Simulation summary

compound & case & theory & remark & log10 of the rate per molecule in s⁻¹ under 100 Pa of the co-reactant (200 °C) & log10 of the rate per molecule in s⁻¹ under 100 Pa of the co-reactant (300 °C) & log10 of the rate per molecule in s⁻¹ under 100 Pa of the co-reactant (400 °C) \\
\hline
gas-phase reaction Si5H12 + HF → Si(SiH3)3F + SiH4 & - & transition-state theory on CCSD(T)//PBE0-D3(BJ) & not checked against measurements; the barrier from the reactants' complex may be much higher & -16.3 & -12.7 & -10.1 \\
gas-phase reaction Al(Me-amd)3 + H2O → Al(OH)(Me-amd)2 + HMe-amd & Me-amd: N,N'-dimethylacetamidinato & transition-state theory on ωB97M(2)//PBE0-D3(BJ) & not checked against measurements; the saddle lies below the separated products; the reactants first form a complex; the barrier from the reactants' complex may be much higher & 2.4 & 2.1 & 2.0 \\
gas-phase reaction Si2Cl6 + HF → SiFCl3 + SiHCl3 & - & transition-state theory on r2SCAN-D4//PBE0-D3(BJ) & not checked against measurements; the barrier from the reactants' complex may be much higher & -13.9 & -10.9 & -8.8 \\
gas-phase reaction Ru(Me-amd)2 + H2O → Ru(OH)(Me-amd) + HMe-amd & Me-amd: N,N'-dimethylacetamidinato & transition-state theory on ωB97M-V//PBE0-D3(BJ) & not checked against measurements; the saddle lies below the separated products; the barrier from the reactants' complex may be much higher & -4.5 & -2.0 & -0.3 \\
gas-phase reaction AlMe2Cl + HF → AlMe2F + HCl & - & transition-state theory on ωB97M-V//PBE0-D3(BJ) & not checked against measurements; the saddle lies below the separated products; the reactants first form a complex; the barrier from the reactants' complex may be much higher & 6.5 & 5.8 & 5.3 \\
gas-phase reaction NiCl2 + H2 → NiHCl + HCl & - & transition-state theory on CCSD(T)//ωB97M-V & not checked against measurements; the saddle lies below the separated products; the program warned about an electronic state; a large T1 diagnostic; oxidative addition wasn't searched & -6.0 & -4.0 & -2.5 \\
gas-phase reaction Co(MeCp)(CO)2 + H2 → CoH(CO)2 + MeCpH & - & transition-state theory on ωB97M-V//PBE0-D3(BJ) & not checked against measurements; the products need a change of spin; oxidative addition wasn't searched & -19.0 & -15.0 & -12.2 \\
gas-phase reaction As(OEt)3 + HF → AsF(OEt)2 + EtOH & - & transition-state theory on ωB97M-V//PBE0-D3(BJ) & not checked against measurements; the barrier from the reactants' complex may be much higher & -3.0 & -2.1 & -1.4 \\